Within HSE06 ΔSCF, an O atom (bonded to 1 H at 0.97 Å, 1 Ga at 2.08 Å, 1 Zn at 2.23 Å and 1 In at 2.26 Å; bonded to the added H; 0.9 Å into the amorphous InGaZnO4 from the interface) at an O vacancy with added H and F (charge +2; 0.6 Å into the amorphous InGaZnO4 from the interface) in a stack of amorphous Al2O3 on an amorphous InGaZnO4 substrate (remark: atoms' shifts narrowly missed their lab check; one small model of the interface; includes a wider rearrangement of the stack; an unsure alignment) is found to have a ΔE_B(O 1s) referenced to the average line position inside the a-InGaZnO4 layer without the defect of 1.94 eV.
An O atom (bonded to 2 Ge at 1.74 to 1.77 Å with an angle of 132°; 3.3 Å from the defect's centre; 0.6 Å into the amorphous GeO2 from the interface) at a Ge dangling bond (backed by three Ge) (charge 0; spin moment 1 μB; 0.9 Å into the Ge from the interface) in a stack of GeO2 on Ge(110) was studied in r2SCAN ΔSCF on HSE06 geometries (remark: atoms' shifts narrowly missed their lab check; one small model of the interface; the mean of any spin-split line), where its ΔE_B(O 1s) referenced to the average line position inside the a-GeO2 layer without the defect equals -1.07 eV.
Se incorporated on the O sublattice (Se_O) in baddeleyite (ZrO2) (charge +2, on the O site with 3 Zr at 2.05 to 2.16 Å, atom: O with 1 Se at 1.92 Å and 3 Zr at 2.21 to 2.24 Å, 1.9 Å from the defect) was studied in r2SCAN ΔSCF (remark: such values missed their lab check), where its O 1s core-level shift relative to the same site in the perfect crystal equals 1.38 eV, its O 1s XPS chemical shift vs. the mean of all oxygen sites in the defect-free crystal equals 1.15 eV, its initial-state O 1s binding-energy shift with respect to the corresponding site in the pristine crystal equals 1.77 eV and its screening contribution to the O 1s binding-energy shift with respect to the corresponding site in the pristine crystal equals -0.39 eV.
Within r2SCAN ΔSCF on HSE06 geometries, an O atom (bonded to 2 In at 2.11 to 2.16 Å and 2 Hf at 2.20 to 2.25 Å; 2.4 Å from the defect's centre; 0.2 Å into the amorphous In2O3 from the interface) at an O vacancy (charge 0; 1.3 Å into the amorphous In2O3 from the interface) in a stack of amorphous HfO2 on an amorphous In2O3 substrate (remark: atoms' shifts narrowly missed their lab check; one small model of the interface) is found to have a defect-induced shift in the O 1s binding energy of the same atom of 0.21 eV.